Compound; Case; Functional; Remark; ¹¹⁵In NQCC (C_Q) [MHz]; Electric-field-gradient (EFG) asymmetry η
amorphous InGaZnO4 generated with a cooling rate of 3 K/ps; In atom (bonded to 6 O at 2.12 to 2.27 Å), quenched sample no. 3, free of defects; r2SCAN meta-GGA; "such values missed their lab check, which had only other elements; a learned potential made the glass"; 120; 0.84
amorphous In-Ga-Zn oxide (In:Ga:Zn = 10:1:1); In atom (bonded to 5 O at 2.07 to 2.24 Å), defect-free, quenched sample 2; r2SCAN meta-GGA; "such values missed their lab check, which had only other elements; a learned potential made the glass"; -270; 0.73
amorphous indium gallium zinc oxide with an atomic ratio of In:Ga:Zn = 1:4:1; "In atom (bonded to 5 O; 3.93 Å from the defect) at interstitial H (charge -1; as a hydroxyl; nearest metals Ga at 2.4 Å, Ga at 2.5 Å, In at 2.6 Å, Ga at 2.7 Å and In at 2.9 Å)"; r2SCAN meta-GGA; "such values missed their lab check, which had only other elements; a learned potential made the glass; metals trap two of the electrons, and in HSE06 such forms are almost never as stable as charge +1; includes a lasting rearrangement of the glass"; 217; 0.34
amorphous indium gallium zinc oxide with an atomic ratio of In:Ga:Zn = 5:1:6; "In atom (bonded to 5 O; to 6 O without the defect; 2.86 Å from the defect) at interstitial H (charge -1; as a hydroxyl; nearest metals In at 2.5 Å, In at 2.6 Å, Zn at 2.6 Å, Zn at 2.7 Å and In at 2.9 Å)"; r2SCAN meta-GGA; "such values missed their lab check, which had only other elements; a learned potential made the glass; it may ionize in a larger cell; metals trap two of the electrons, and in HSE06 such forms are almost never as stable as charge +1; includes a lasting rearrangement of the glass"; 235; 0.73